Calculated properties

Within HSE06, a vacancy of Si in 4H-SiC (P63mc) (4H polytype, charge -1, spin 3/2, on the hexagonal site of Si, about C3v symmetry, nucleus: C with 3 Si at 1.83 Å, with the most spin, mean of 4 alike) is found to have a ¹³C hyperfine tensor eigenvalue with the smallest absolute value of 27.8 MHz, an intermediate-magnitude principal value of the ¹³C hyperfine tensor of 27.9 MHz, a ¹³C hyperfine principal value Azz (largest in magnitude) of 80.2 MHz and a core-polarization contribution to the ¹³C isotropic hyperfine coupling constant of -20.0 MHz.